{"compound": "Bi2NiO6", "space_group": "P42/mnm", "system": "start: HSE06", "method": "spin-polarised G₀W₀@HSE06", "margin from the conduction edge up to the lowest empty d level by G0W0 from HSE06 [eV]": 4.81}
{"compound": "Y3In5S12", "space_group": "P21/m", "method": "r2SCAN", "formation energy [eV per atom]": -1.4}